Simulation summary

* PuBr3-type NdBr₃: r²SCAN+rVV10 (remark: 4f levels left out) pressure coefficient of the band gap dE_g/dP -138 meV/GPa, computed V(dE_g/dV) 3.01 eV, computed volume deformation potential of the minimum direct band gap 1.65 eV, K 21.9 GPa
* orthorhombic SbO₂F (space group Pnna): DFT (r2SCAN) pressure coefficient of the band gap dE_g/dP 37.6 meV/GPa, computed V(dE_g/dV) -1.92 eV, computed volume deformation potential of the minimum direct band gap -4.32 eV, K 51.0 GPa